DFT results

Crystal  Symmetry  Method  Result
RbCaSb  P4/nmm  r²SCAN  density 3.33 g/cm³; energy above competing phases -97 meV/atom; cohesive energy 2.79 eV/atom
NdAgAs₂  P4/nmm  r²SCAN  density 7.69 g/cm³; energy above competing phases 12 meV/atom; states at Fermi level 0.21 per eV per atom